crystal  symmetry  functional  remark  Ag₂CdGeS₄–Ag₂CdSnS₄ mixing energy (Pmn21 endmembers as reference) [meV per atom]
Ag4Cd2SnGeS8  Pm  LC-ωPBE  doubtful: it includes the strain energy of another functional's geometry  2.263